DFT results

MACE-MPA-0 (machine-learned potential) run on ordered Cd0.5Mg0.5Se0.25Te0.75 in P3m1 finished: formation energy from the elements = -0.75 eV/atom
DFT-HSE06 run on PtPd2NiGe4 in Pm, under uniaxial strain of +4.5% in the [001] direction finished: DOS within ~0.2 eV of E_F = 0.248 states/eV per atom
DFT (LDA) run on Nb2ZrSeTe5 in P3m1 finished: DOS within ~0.2 eV of E_F = 0.666 states/eV per atom
DFT-PBEsol run on Sn2BiSbTe5 in P1, ordering with P1 symmetry, 33% of pairs unlike finished: reflectance R at λ = 589 nm = 68.19 %, refractive index at a wavelength of 589 nm = 3.281, absorption index k at 589 nm = 4.788, refractive index at a wavelength of 193 nm = 1.485, absorption index k at 193 nm = 1.870
DFT-HSE06 run on Ag2HgBr2I2 in P1 finished: calculated band gap = 2.36 eV
PET-OMat-S (machine-learned potential) run on W2MoGe2Si4 in Fmm2, +3% shear strain between [001] and [100] finished: strain energy = 4.038 meV/atom, shear stress = 3.019 GPa
DFT-r2SCAN run on Mg3Zn4Se7 in R3m finished: effective mass of electrons = 0.16 m_0
DFT-r2SCAN run on BaCa2Sn in Cmcm, biaxially strained by +0.8% in the (001) plane finished: calculated band gap = 0.00 eV
DFT (LDA) run on MgCuP in P4/nmm finished: V/N = 14.3 Å³/atom
DFT-PBEsol run on Pd3CoPtNi5 in Pm finished: V/N = 12.3 Å³/atom
SCAN+rVV10 run on ordered LuTe0.5S0.5 in P6_3/mmc finished: V/N = 22.3 Å³/atom
PET-OMat-S (machine-learned potential) run on Li2EuGeS4 in I-42m, biaxially strained by -0.75% in the (100) plane finished: strain energy = 0.574 meV/atom, average in-plane stress (tensile positive) = -0.602 GPa